DFT results

## α-cristobalite SiO₂(101) slab bearing 4.9 single silanols (≡Si-OH) per square nanometer of surface, band of the Si-O stretch of OH bonded to Si (mixed with the bend of OH bonded to Si; the lower in wavenumber of 2 such; one mode per cell) at the reacting site before the step O-HfCl2(OH)* + H2O → O-HfCl(OH)2* + HCl (earlier: HfCl4 binds at O-H and loses Cl as HCl, then H2O replaces the grafted group's Cl with OH, releasing HCl), 1.6 nm² cell
rev-vdW-DF2 results
remark: such values missed their lab check in r2SCAN+rVV10
harmonic normal-mode frequency: 904 1/cm

## niobium disilicide in P6₂22, vacancy-assisted Ir migration, on Si's site, paired with a vacancy of Si
PBEsol on r²SCAN geometries results
remark: the same calculation in r2SCAN missed its lab check
activation energy for diffusion with a frozen-in vacancy concentration: 0.44 eV

## clean Ir(111) surface, gain peak (mostly the antisymmetric C-H stretch of CH3 bonded to Si) in the infrared difference spectrum (after less before, reacting groups only, field normal to the surface, 20 cm-1 line width) of the step SiMe3* → SiMe2* + Me* (earlier: SiMe3(NMe2) dissociates at its bond to NMe2), 1.0 nm² cell
r²SCAN+rVV10 results
remark: not checked against measurements; the product may have lower forms
IR intensity gain per cell, expressed as a single line of equal peak height: 1.9 km/mol

## an antiparallel bilayer of H-WTe2 on ZrS2 in AbC CbC stacking, sites lettered from the bottom, anions in capitals, strained to a common lattice
rev-vdW-DF2 results
remark: not checked against measurements; rough, as the gap is nearly or fully closed
out-of-plane potential difference (top minus bottom, in vacuum): 622.5 mV

## amorphous GaZnO_x (Ga/Zn = 1/2), O atom (neighbours Ga at 1.85 Å (which has 4 O), Ga at 1.90 Å (4 O), Zn at 1.94 Å (4 O); 2.88 Å from the defect) at an O vacancy (charge +2; the missing O was bonded to 1 Ga and 3 Zn; nearest metals Zn at 2.1 Å, Ga at 2.3 Å, Zn at 2.5 Å, Zn at 2.7 Å and Zn at 2.9 Å), 1 eV broadening, energy scale calibrated to ZnO's measured peak
LAK with a full core hole on r²SCAN geometries results
remark: not checked against measurements; a learned potential made the glass; includes a lasting rearrangement of the glass
absolute height of the 1st of 2 peaks in the oxygen K-edge absorption spectrum: 1.52 Mb
O K-edge XANES peak height (absolute cross section, 2nd of 2 peaks): 0.69 Mb

## O vacancy with 2 neighboring O replaced by 2 N, near the a-SiO₂/a-InGaZnO₄ interface, 0.7 Å into the amorphous InGaZnO4 from interface 2
HSE results
remark: one site in one model; its depth differs with its charge; this method missed its lab check
A_iso(14N) of the atom with the highest spin population, q = +3: 21.7 MHz

## amorphous SiBCN with 8 at.% H (Si₂₈B₂₄N₅₄C₈H₁₀ model), reaction B-C + HBr → B-Br + H-C of one molecule with one B-C bond, at one 1.72 Å bond picked for a low transition state, with the attacked B bonded to 1 N and 2 C, and the leaving C to 4 B at angles of 87°, 109° and 119° to the bond
PBE0-D3(BJ) on r²SCAN+rVV10 geometries results
remark: the glass is a bond-switching model; this glass's gap and easiest reactions may be those of defects; the molecule splits at another bond first
calculated supercell band gap at Γ in the product state: 3.70 eV

## decomposition of WCl₆* to WCl₅* + Cl* over silicon-terminated tetragonal WSi₂(112) with preadsorbed iodine (4.8 atoms/nm²), 1.24 nm² cell
harmonic transition-state theory on r²SCAN+rVV10//rev-vdW-DF2 results
remark: the same calculation in rev-vdW-DF2 missed its lab check on clean surfaces' barriers; the layer rearranges into a higher form than its reference, and a lower one may exist; the saddle has no imaginary mode on a rigid slab; may be too fast, as any rise to the separated fragments isn't counted
log₁₀ of the forward rate constant k_f (s⁻¹) at 200 °C: 10.2
log₁₀ of the forward rate constant k_f (s⁻¹) at 300 °C: 10.6
log₁₀ of the forward rate constant k_f (s⁻¹) at 400 °C: 10.9

## HfO2 in Pca21, Sc on Hf's site, charge +1, spin 1, about C1 symmetry, nucleus: O with 3 Hf at 2.02 to 2.22 Å, 2.57 Å from the atom with the most spin
DD-PBE0 on HSE06 geometries results
remark: a lower, rearranged state exists; the electron may be partly the host's own
a_iso(¹⁷O): -6.80 MHz
uniaxial hyperfine constant b of the oxygen-17 nucleus (A∥ = a + 2b): -7.94 MHz
¹⁷O quadrupolar coupling constant C_Q: 2.06 MHz
∫(ρ↑ − ρ↓) dV over the atom's Voronoi cell: 0.092 electrons

## tantalum metal in Im3̄m, randomly distributed substitutional Mg on Ta sites, 3.0 per 100 lattice sites
GGA-PBEsol results
root mean square deviation (RMSD) of atomic positions from the lattice sites: 0.03 Å
ε_max, largest principal strain against the volume-matched perfect crystal, in any cell, ±2 pp: 0.2 %

## Mn diffusion along the Σ13 (431)[-111] symmetric tilt grain boundary in fcc Cu
r²SCAN results
remark: this method missed its lab check
relative energy of substitutional Mn, referenced to the most stable Mn state there: 0.00 eV
relative energy of the substitutional Mn–vacancy pair on Cu sites, referenced to the most stable Mn state there: 0.13 eV
interstitial or interstitialcy Mn defect energy, with the most stable Mn state there as zero: 0.22 eV

## Ge dangling bond with two Ge and one Si back-bond near the SiO₂/Si₀.₂₅Ge₀.₇₅(001) interface, the Si₀.₂₅Ge₀.₇₅ relaxed, 0.5 Å into the Si0.25Ge0.75 from interface 2, total charge 0, reaction: Ge• + NH3 → Ge-NH2 + H
LC-ωPBE results
remark: one path at one site in one model; the bonds that change differ from those named; the released atom ends up bonded, not free; an end point may not be fully relaxed; not checked against measurements
reverse reaction barrier: 0.74 eV

## Au(111) + 1.1 O/nm² (adsorbed on the bare surface), reaction O(g) → O(surface), 0.87 nm² cell
rev-vdW-DF2//r²SCAN+rVV10 results
remark: r2SCAN+rVV10 missed its lab check
mean ΔE_rxn from zero up to this coverage: -3.21 eV

## niobium metal in Im3̄m, substitutional Cu on the Nb site at the 1/2⟨111⟩ edge dislocation, Burgers vector 1/2⟨111⟩, line along ⟨112⟩, glide plane (110), one defect per 8.0 Å of line
RPBE on PBEsol geometries results
remark: the same calculation in r2SCAN missed its lab check in other metals
segregation energy to the dislocation, sign chosen so that positive means attraction: 0.52 eV

## aluminium nitride, Ti incorporated on the Al sublattice next to Y incorporated on the Al sublattice (TiAl–YAl), charge -1, spin 1, about Cs symmetry, nucleus: Al with 4 N at 1.89 to 1.92 Å, 2.85 Å from the atom with the most spin
HSE results
remark: the isotropic part lacks core polarization
smallest-magnitude principal value of the ²⁷Al hyperfine tensor: 1.82 MHz
intermediate-magnitude principal value of the ²⁷Al hyperfine tensor: 2.03 MHz
²⁷Al principal hyperfine constant A_ii (largest in magnitude): 3.55 MHz

## bare α-Al2O3(0001), C atom (bonded to 2 H and 2 F) of intact adsorbed CH2F2, coverage 0.73 per nm²
HSE06 ΔSCF on r²SCAN+rVV10 geometries results
remark: its lab check passed, but had no case like this; less sure, as electrons probably drifted into a level that the hole pulls down
C 1s core-level binding energy (CLBE, from the surface's pre-adsorption vacuum level, aligned to one measured peak): 295.91 eV

## MoI4 adsorbed on Mo(110) precovered with 3.6 C2H5 per nm², 1.12 nm² cell
r²SCAN+rVV10//rev-vdW-DF2 results
remark: the same calculation in rev-vdW-DF2 missed its lab check on clean surfaces; an adsorbed state may be short-lived; it may split as it lands
ΔE_ads (negative for stable adsorption): -5.46 eV

## rutile titania in P4₂/mnm, Al incorporated on the Ti sublattice next to F incorporated on the O sublattice (AlTi–FO), charge -1, spin 1/2, about C1 symmetry, nucleus: Al with 5 O at 1.87 to 1.95 Å and 1 F at 1.91 Å, part of the defect, 3.48 Å from the atom with the most spin
HSE results
remark: the isotropic part lacks core polarization
isotropic component of the aluminum-27 hyperfine interaction: 0.10 MHz
²⁷Al dipolar hyperfine coupling b (A_∥ = a_iso + 2b): 0.36 MHz

## gas-phase oxygen atom transfer (OAT) reaction of Ir(CH₂CHCH₂)(CO)₃ with N₂O forming IrO(CH₂CHCH₂)(CO)₃ and N₂
ωB97X-D3(BJ) results
first reactant's Hirshfeld charge on iridium: 0.07 e
N–O bond length (reacting bond, second reactant): 1.18 Å
Mayer bond order of the reacting N-O bond in the second reactant: 1.74
net atomic charge of the reacting N in reactant 2 by Hirshfeld partitioning: 0.22 e

## reaction Al(N(CH3)2)2(acac)* → Al(N(CH3)2)2* + acac* on Al-terminated Ni2Al3(10-11), acac: acetylacetonate
r²SCAN+rVV10//rev-vdW-DF2 results
remark: the same calculation in rev-vdW-DF2 missed its lab check; the saddle has no imaginary mode on a rigid slab
activation barrier relative to the adsorbed reactant: 1.16 eV
TS energy vs. gas-phase reactant: -2.69 eV

## a-Si₃N₄ surface model with NH₂ and NH terminations (areal densities of 4.3 and 4.3 nm⁻², respectively), band of the antisymmetric N-H stretch of weakly hydrogen-bonded NH2 bonded to Si (one mode per cell) at the reacting site after the step N-H* + Hf(NMe2)4 → N-Hf(NMe2)3* + HNMe2, 1.2 nm² cell
r²SCAN+rVV10 results
remark: one small patch, and a learned potential made the glass; the product may have lower forms
average length of the stretching bonds: 1.014 Å
longitudinal Cartesian force constant between the bonded atoms: 40.8 eV/Å²
H-bond contact distance between H and N: 2.35 Å

## reaction Ni(CH2CHCH2)(Cp)* + H* → Ni(Cp)* + CH3CHCH2* on Ni(111)
r²SCAN+rVV10//rev-vdW-DF2 results
remark: the same calculation in rev-vdW-DF2 missed its lab check; the program warned about an electronic state; the path may rise further; only an estimate, as no saddle converged
transition-state energy relative to the separately adsorbed reactants: 0.97 eV

## C in Fd-3m, Hg on C's site, charge -2, atom: C with 3 C at 1.48 Å and 1 Hg at 1.94 Å, 1.9 Å from the defect
PBEsol ΔSCF on r²SCAN geometries results
remark: such values missed their lab check; one k-point can split like atoms by about 0.3 eV
ΔE_B(C 1s) relative to the perfect crystal: -4.01 eV

## dissociation of adsorbed AlH₂(CH₂CHCH₂) into AlH(CH₂CHCH₂)* and H* on Al-terminated NiAl(100)
rev-vdW-DF2 results
aluminum-hydrogen distance in the activated complex (bond being broken): 3.30 Å
imaginary frequency of the transition state (magnitude, rigid slab): 370 1/cm
q_Bader(ads) at the TS: -2.59 e
ΔE_ZPE‡ for the forward reaction: -0.06 eV